Calculated properties

| Crystal | System | Theory | Remark | Smallest bonded Mo–Mo distance [Å] | Maximum bond distance r_max(Mo–Mo) [Å] | Surface–adsorbate Mo–In bond length [Å] |
|---|---|---|---|---|---|---|
| clean (110) surface of molybdenum | surface Mo atom (bonded to 10 Mo, and to In of the adsorbate; 0.1 Å below the adsorbate-free surface's top heavy atom; one of 2 alike) beside the adsorbed product of the step InMe3 → InMe2* + Me*, areal coverage of 0.89 per square nanometer | r2SCAN+rVV10 | the product may have lower forms | 2.61 | 3.29 | 2.72 |